| Crystal | Case | Method | Remark | 0 K dissociation energy [eV] |
|---|---|---|---|---|
| gas-phase reaction CrOF2⁻ → CrF2⁻ + O | - | ωB97M-V//ωB97X-D3(BJ) | not checked against measurements; unsure, as CCSD(T) disagrees | 5.50 |
| the gas-phase dissociation WBr2⁻ → WBr + Br⁻ | - | ωB97M-V//ωB97X-D3(BJ) | not checked against measurements; a ground state's spin is unsure | 2.62 |
| gas-phase dissociation IrMeCl⁺ → IrCl⁺ + CH3 | - | ωB97M-V//ωB97X-D3(BJ) | not checked against measurements | 2.99 |
| the gas-phase dissociation CF3COMe⁺ → CF3CO⁺ + CH3 | parent molecule: 1,1,1-trifluoroacetone | ωB97M-V//ωB97X-D3(BJ) | not checked against measurements | 1.94 |
| gas-phase release of a singly charged oxygen cation from SiOBr2⁺ to form SiBr2 | - | ωB97M-V//ωB97X-D3(BJ) | not checked against measurements | 8.82 |
| the gas-phase dissociation ZrCl(NMe2)⁻ → ZrCl⁻ + NMe2 | - | ωB97M-V//ωB97X-D3(BJ) | not checked against measurements | 3.76 |
| the gas-phase dissociation SiHBr2I⁺ → SiHBrI + Br⁺ | - | ωB97M-V//ωB97X-D3(BJ) | not checked against measurements | 5.84 |
| gas-phase dissociation Si(NHMe)⁻ → Si + NHMe⁻ | - | ωB97M-V//ωB97X-D3(BJ) | not checked against measurements; a ground state's spin is unsure; the ion is at best metastable | 3.76 |
| gas-phase dissociation TiCp(NMe2)⁺ (rearranged) → Ti(NMe2) + Cp⁺ | - | ωB97M-V//ωB97X-D3(BJ) | not checked against measurements; a ground state's spin is unsure | 7.07 |
| dissociation of gas-phase ReO2H⁺ into Re(O)H⁺ and O | - | ωB97M-V//ωB97X-D3(BJ) | not checked against measurements; a ground state's spin is unsure | 5.72 |
| gas-phase dissociation Ir(NMe2)⁻ → Ir⁻ + NMe2 | - | ωB97M-V//ωB97X-D3(BJ) | not checked against measurements | 2.17 |
| dissociation of gas-phase TeF6⁺ into TeF5⁺ and F | - | ωB97M-V//ωB97X-D3(BJ) | not checked against measurements | 0.40 |
| gas-phase reaction SnF2(NH2)2⁻ → SnF(NH2)2⁻ + F | - | ωB97M-V//ωB97X-D3(BJ) | not checked against measurements | 3.46 |
| dissociation of gas-phase FeBr2(CO)⁺ into FeBr(CO)⁺ and Br | - | ωB97M-V//ωB97X-D3(BJ) | not checked against measurements | 1.60 |
| dissociation of gas-phase RhOBr⁺ into RhBr⁺ and O | - | ωB97M-V//ωB97X-D3(BJ) | not checked against measurements; unsure, as CCSD(T) disagrees; a ground state's spin is unsure | 2.45 |
| gas-phase dissociation c-C4H2F4⁺ (rearranged) → C4HF4⁺ (SMILES FC1(F)[C]=CC1(F)F) (rearranged) + H | parent molecule: 3,3,4,4-tetrafluorocyclobutene | ωB97M-V//ωB97X-D3(BJ) | not checked against measurements | 2.15 |